Crystal	Space group	Functional	Remark	Volume [Å³ per atom]
AgCo2AlTe4	I-42m, No. 121	HSE	not the ground state; doubtful: it relaxed to a cell whose proportions differ from the given one's by over 8%	26.1